Simulation summary

HSE06 on r2SCAN geometries predicts that an O atom (bonded to 4 Ga; to 3 Ga without the defect; 2.82 Å from the defect) at interstitial H (charge -1; as H on metal; nearest metals Ga at 1.6 Å, Zn at 2.0 Å, Ga at 3.1 Å, Zn at 3.1 Å and Zn at 3.2 Å) in amorphous oxide of Ga and Zn in the atomic ratio 5:1 (remark: such values missed their lab check; a learned potential made the glass; usually not the lowest form at this charge; includes a lasting rearrangement of the glass) has a quadrupole coupling C_Q of ¹⁷O of 2.40 MHz. r2SCAN-D4//rev-vdW-DF2 gives gaseous Ga2(C3H7S)6 in the saturated vapor over solid Ga2(C3H7S)6 (C3H7S has SMILES CC(C)[S-]) (molecular crystal, space group P-1, 1 formula unit per primitive cell, hypothetical packing copied from the Al analogue, an ordered model of a disordered crystal) (remark: the same calculation in rev-vdW-DF2 missed its lab check on differences between like compounds; melting and decomposition are ignored; this method overstates metal-organics' vapor pressures, on average over tenfold) a mole fraction (at the temperature where the vapor pressure is 1 Torr) of 0.73. PBEsol predicts that the band of the Al-O stretch of OH bonded to Al (mixed with the Al-O stretch of O bonded to Al, Ga and Zn; the higher in wavenumber of 2 such; one mode per cell) at the reacting site after the step O-AlMe(OiPr)* + H2O → O-Al(OH)(OiPr)* + CH4 (earlier: AlMe2(OiPr) monomer binds at O-H and loses Me as CH4) on a-InGaZnO4 surface at a coverage of 6.9 OH/nm² (1.2 nm² supercell) (remark: not checked against measurements; one small patch, and a learned potential made the glass; the product may have lower forms; rough, from few k-points) has an infrared intensity (per cell, summed over both in-plane directions) of 37 km/mol. HSE06 ΔSCF on r2SCAN+rVV10 geometries predicts that a surface Hf atom (bonded to 4 O, and to N of the adsorbate; 0.8 Å below the adsorbate-free surface's top heavy atom) beside reacted SiMe3(NHSiMe3) (split into C3H10NSi (on Hf) and C3H9Si (on O)) on pristine monoclinic HfO2(001) (θ = 0.95 nm⁻²) (remark: its lab check passed, but had no case like this; the surface is metastable, as it has a lower form; other products may be lower; less sure for a transition metal in a compound) has a core-level Hf 4f7/2 binding-energy shift (relative to the substrate's own line) of -0.02 eV. ωB97M-V/C-PCM//B3LYP-D4 gives HF + SiF3(SiH2F) → SiH3F + SiF4 (in water) (1 molar in pure water, molecules treated as undissociated, explicit solvent omitted) (remark: checked against only a few measurements) a Gibbs energy of reaction at 25 °C of -150.5 kJ/mol. LC-ωPBE-D3(BJ)/SMD//B3LYP-D4 gives the aqueous cleavage of the Si-C bond of SiF3-CH2OH (a cluster model of a low-k film, as made or after a plasma) by water (+3 explicit H2O, pure H2O, associative) (remark: this method missed its lab check) a Gibbs energy barrier at 25 °C (largest rise from the reactants or any minimum reached first) of 128.4 kJ/mol and a log10 of the Eyring rate per bond in s⁻¹ (25 °C, in pure water) of -9.7. optB88-vdW//rev-vdW-DF2 predicts that the reaction Ni(iPr-dad)2* → Ni(iPr-dad)* + iPr-dad* on Ni/Si-terminated NiSi(111) precovered with 3.9 Cl per nm² (1.54 nm² cell, iPr-dad: 1,4-diisopropyl-1,4-diazabutadiene) (remark: the same calculation in rev-vdW-DF2 missed its lab check on clean surfaces' barriers; includes a transfer of charge that depends on the cell, and is probably overstated; the search may have missed a lower arrangement of the layer) has an activation barrier from the adsorbed reactant of 1.68 eV. r2SCAN gives vacancy-mediated chromium diffusion in tungsten carbide (No. 187) (substituting for W, as a complex with a vacant W site) a Bader charge of Cr (in the lowest state) of 1.18 e, a magnetic moment of Cr (in the lowest state) of 0 μB, a relaxation volume (in the lowest state) of -6.0 Å³ and a shortest Cr-C distance (in the lowest state) of 2.06 Å. r2SCAN+rVV10 predicts that a loss peak (mostly the antisymmetric Si-O stretch of O bonded to two Si) in the infrared difference spectrum (after less before, reacting groups only, field normal to the surface, 20 cm-1 line width) of the step O-SiMe3* + Sn(NMe2)4 → O-Sn(NMe2)3* + SiMe3(NMe2) (earlier: SiMe3(NMe2) binds at O-H and loses NMe2 as HNMe2) on α-cristobalite SiO2(101) slab bearing 4.9 single silanols (≡Si-OH) per square nanometer of surface (1.6 nm² supercell) (remark: not checked against measurements; the product may have lower forms) has an infrared intensity lost (per cell, as that of one line of the same height) of 300 km/mol. RPBE-D3//r2SCAN+rVV10 gives MoF6 on bare C-type (bixbyite) Y2O3(111) (coverage 0.52 per nm², reacted: split into MoF5 (on O and Y) and F (on Y), 1 Mo-F bond opened) (remark: not checked against measurements; other products may be lower) a reactive adsorption energy from the gas (negative if exothermic) of -3.32 eV. rev-vdW-DF2 predicts that the reaction Ni(EtCp)* + H* → Ni* + EtCpH* on Al-terminated NiAl(100) (EtCpH: 1-ethylcyclopentadiene) (remark: this method missed its lab check; the saddle is only one stage's, and another may be higher; DFT didn't follow the whole path; the saddle is mainly another motion than the bond's breaking) has an activation barrier from the separately adsorbed reactants of 1.82 eV. r2SCAN gives an H atom (neighbours Zn at 1.57 Å (which has 3 O), Zn at 1.73 Å (4 O); nearest O at 2.55 and 2.67 Å) at an O vacancy holding one H (charge -1; as H on metal; the missing O was bonded to 1 Ga and 2 Zn; nearest metals Zn at 1.5 Å, Zn at 2.1 Å, Ga at 2.7 Å, Ga at 2.9 Å and Ga at 3.4 Å) in amorphous oxide of Ga and Zn in the atomic ratio 1:1 (remark: such values missed their lab check, which had only other elements; a learned potential made the glass; metals trap two of the electrons) a quadrupole coupling C_Q of ²H of 0.082 MHz and a field-gradient asymmetry η of 0.27. r2SCAN + Landauer transport predicts that Mn-for-Co substitution at the Σ5 (310)[001] STGB of fluorite-structured CoSi2 (solute coverage 1.12 atoms/nm²) (remark: this method missed its lab check on pure metals' clean boundaries; a lower structure may exist; what a magnetic solute adds depends strongly on the functional; may not be converged) has a specific resistance added to the clean boundary's of 0.090 fΩ m², a specific resistance of 2.45 fΩ m², a mean electron reflection probability of 66.1 % and a Landauer conductance per area of 0.2701 ×10¹⁵ S/m². ωB97M-V/SMD//B3LYP-D4 with no outer waters predicts that [Cd(C6H6O7)(H2O)3](aq) (distorted octahedral, singlet, ligand bound by 1 alcohol OH and 2 carboxyl O, protonated at carboxyl O and coordinated alcohol O; ligand, in any protonation state: citrate) has a lowest Wiberg bond order from Cd to the ligand's carboxyl O of 0.11, a highest Wiberg bond order from Cd to the ligand's carboxyl O of 0.13, a Wiberg bond order from Cd to the ligand's alcohol OH of 0.08 and a Wiberg bond order from Cd to water of 0.11. B3LYP-D4/C-PCM with no outer waters gives the dication [Ti(C2H3O2)(H2O)5]²⁺ in water (pentagonal bipyramidal, doublet, ligand bound by 2 carboxyl O; ligand, in any protonation state: acetate) a bond length from Ti to the ligand's carboxyl O of 2.131 Å, a shortest bond length from Ti to water of 2.087 Å and a longest bond length from Ti to water of 2.161 Å. transition-state theory on HSE06-D3(BJ)//r2SCAN+rVV10 predicts that the ligand transfer F* + SiCl2(CH3)2 → Cl* + SiFCl(CH3)2, which hands Cl to a top In atom (originally bonded to 3 O and 3 F) on fluorinated bixbyite In2O3(111) with 3.4 F/nm² (surface unit cell of 1.78 nm²) (remark: r2SCAN+rVV10 missed its lab check on barriers; the reagent may bind far more strongly at the surface's O) has a log10 of the rate constant of crossing the barrier in s⁻¹ (from the adsorbed state, 150 °C) of 1.9, a log10 of the rate constant of crossing the barrier in s⁻¹ (from the adsorbed state, 250 °C) of 3.7 and a log10 of the rate constant of crossing the barrier in s⁻¹ (from the adsorbed state, 350 °C) of 4.9.